[HISS] β-gallia, C interstitial, spin state with total moment 1 μB for defect charge +1 and 0 μB for defect charge 0, metastable form of the defect at charge +1 (remark: one charge is never the lowest (negative U)): configuration-coordinate difference ΔQ between the q = +1 and q = 0 equilibrium geometries = 2.42 amu^½ Å, largest atom displacement on changing charge state, +1/0 = 0.19 Å
[DFT-r2SCAN] 4H-carborundum, missing Si atom, h configuration on the Si sublattice, M(q = 0) = 2 μ_B, M(q = -1) = 3 μ_B, with the q = 0 state metastable (remark: may be a broken-symmetry spin state): configuration-coordinate difference ΔQ between the q = 0 and q = -1 equilibrium geometries = 0.60 amu^½ Å, largest atom displacement on changing charge state, 0/-1 = 0.05 Å
[HISS] ZB indium(III) phosphide, substitutional Ga impurity at the P site, N↑ − N↓ equivalent to 1 μB at q = -1 and 0 μB at q = -2: configuration-coordinate difference ΔQ between the q = -1 and q = -2 equilibrium geometries = 2.86 amu^½ Å, largest atom displacement on changing charge state, -1/-2 = 0.12 Å
[DFT-HSE06] C vacancy near the interface of SiO2 on 4H-SiC(11-20), in 4H-SiC, d = 3.8 Å from interface 2, site CN = 4 (Si) (remark: one site in one model; includes a wider rearrangement of the stack; the carrier is trapped on other atoms nearby; this method missed its lab check; includes rebonding): configuration-coordinate difference ΔQ between the 0 and -2 charge states = 8.3 amu^½ Å